Zr4GeSb7 (Pm), +1.6% biaxial strain in the (001) plane, other dimensions held | r2SCAN | average nearest-neighbor distance ⟨d_NN⟩: 2.972 Å | shortest center-to-vertex distance in the Ge coordination polyhedron: 2.821 Å | maximum first-shell bond length around germanium: 3.118 Å
monoclinic WO3 (P21/c) | HSE06@PBE | theoretical bandgap: 2.79 eV [expt.: band gap 2.75 eV (crystalline)]
aluminium tantalate (AlTaO₄) (I4₁md, no. 109) | PBE | unit-cell edge length a: 6.534 Å | c: 5.960 Å | ρ_calc: 7.098 g cm⁻³ | average nearest-neighbor distance ⟨d_NN⟩: 1.919 Å | shortest center-to-vertex distance in the O coordination polyhedron: 1.901 Å | maximum first-shell bond length around oxygen: 2.059 Å [expt.: AlTaO4 (alumotantite, Pbcn): density 7.47 g/cm³]
SnGeTe2 (R-3m), +3.6% biaxial strain in the (0001) plane, other dimensions held | PBEsol (remark: doubtful: the gap is so narrow that the bands may be crossed or inverted) | theoretical direct band gap: 0.252 eV